Simulation summary

| formula | symmetry | system | method | remark | formation energy [eV] |
|---|---|---|---|---|---|
| o-HfO$_2$ | Pca2$_1$ | neutral vacancy on the O sublattice (V$_{\mathrm{O}}$) (4-fold site), O-rich limit, 24-atom supercell | SevenNet-0+D3(BJ) (machine-learned potential) | - | 7.26 |
| body-centered cubic Ta | - | neutral interstitial Ta (Ta$_{\mathrm{i}}$), 32-site supercell, all Δμ = 0 relative to the elemental phases | MACE-MPA-0 (machine-learned potential) | - | 6.90 |
| Ti2PtAu | P4/mmm | neutral H interstitial, 32-atom cell, from the pure elements | LDA | doubtful: it includes the strain energy of another functional's geometry | -0.54 |
| PbS | I4/mmm | neutral vacancy on the Pb sublattice (V$_{\mathrm{Pb}}$), Pb-rich chemical potentials, 32 atoms per supercell, biaxial ε$_∥$ = +2.25% in (001) | r2SCAN | doubtful: it includes the strain energy of another functional's geometry | 3.10 |
| Si2GeSn | R3m | neutral Si interstitial, 28-atom cell, from the pure elements | PBEsol | doubtful: it includes the strain energy of another functional's geometry | 2.32 |
| CuGa$_2$InO$_4$ | P$\bar{6}$m2 | neutral In-on-Cu antisite defect (In$_{\mathrm{Cu}}$), 32-site supercell, all Δμ = 0 relative to the elemental phases | PBEsol | - | 0.77 |
| CGa$_2$S | R3m | neutral interstitial Ga (Ga$_{\mathrm{i}}$), 28-site supercell, all Δμ = 0 relative to the elemental phases | MACE-MPA-0+D3(BJ) (machine-learned potential) | - | 1.84 |
| Al$_2$B$_4$N$_5$P | C222 | neutral Li interstitial defect (Li$_{\mathrm{i}}$), 24-site supercell, all Δμ = 0 relative to the elemental phases | PBE+D3 | doubtful: it includes the strain energy of another functional's geometry | 3.02 |
| Sc2PBr3 | P4/mmm | neutral P-on-Br antisite (2-fold site), 24-atom cell, from the pure elements | MACE-MPA-0 (machine-learned potential) | - | 3.41 |
| CN$_2$Nb$_2$Ta | P$\bar{6}$m2 | neutral Nb-on-Ta antisite defect (Nb$_{\mathrm{Ta}}$), +1.5% biaxial strain in the (0001) plane of the ordered structure, 24-atom supercell, referenced to the pure elements | PET-OMat-S (machine-learned potential) | - | 0.17 |
| ordered InGa$_{0.5}$Al$_{0.5}$O$_3$ | R3 | neutral vacancy on the Ga sublattice (V$_{\mathrm{Ga}}$), 40-site supercell, all Δμ = 0 relative to the elemental phases | PBE | - | 8.69 |
| Al$_3$H$_6$NaO$_{14}$Se$_2$ | R$\bar{3}$m | neutral vacancy on the H sublattice (V$_{\mathrm{H}}$), 26-site supercell, all Δμ = 0 relative to the elemental phases | SevenNet-0 (machine-learned potential) | - | 3.26 |
| BiGaTe$_2$Zr$_2$ | P$\bar{4}$m2 | neutral vacancy on the Ga sublattice (V$_{\mathrm{Ga}}$), 24-site supercell, all Δμ = 0 relative to the elemental phases | PET-MAD-S 1.6 (machine-learned potential) | - | 0.09 |
| vacancy-ordered double perovskite Cl$_6$Rb$_2$W | Fm$\bar{3}$m | neutral vacancy on the Cl sublattice (V$_{\mathrm{Cl}}$), 36-site supercell, all Δμ = 0 relative to the elemental phases | PBEsol | - | 3.19 |
| ZrRu2 | P63/mmc | neutral Zr vacancy, 36-atom cell, Ru-rich | SevenNet-0 (machine-learned potential) | - | 2.08 |
| ordered Mg$_2$Ge$_{0.5}$Si$_{0.5}$O$_4$ | P3m1 | neutral interstitial O (O$_{\mathrm{i}}$), 28-site supercell, all Δμ = 0 relative to the elemental phases | PBE | - | 1.85 |